Calculated properties

F-substituted m-HfO<sub>2</sub>(-111), initially bare, with 0.8 O per nm² removed and 2 F added for each, reaction O(surface) + F2(g) → 2 F(surface) + 1/2 O2(g), 1.31 nm² surface cell by HSE06//r2SCAN+rVV10 (remark: not checked against measurements) → average reaction energy from zero to this coverage -5.52 eV
Cu(111) slab, initially bare, with N surface coverage of 4.6 atoms per square nanometre, reaction N(g) → N(surface), 0.66 nm² surface cell by r2SCAN+rVV10 (remark: this method missed its lab check; a rebuilt layer, which a real surface needn't reach) → average reaction energy from zero to this coverage -3.88 eV
Al(111) slab, initially bare, with Cl surface coverage of 1.2 atoms per square nanometre, reaction HCl(g) → Cl(surface) + 1/2 H2(g), 0.83 nm² surface cell by r2SCAN+rVV10 (remark: this method missed its lab check) → average reaction energy from zero to this coverage -1.27 eV
silicon (111) surface, fully chlorine-terminated with one Cl per top Si atom, after adsorbing 1.7 Cl per nm², reaction 1/2 Cl2(g) → Cl(surface), 1.15 nm² surface cell by rev-vdW-DF2//r2SCAN+rVV10 (remark: r2SCAN+rVV10 missed its lab check on metals; a rebuilt layer, which a real surface needn't reach) → average reaction energy from zero to this coverage -0.41 eV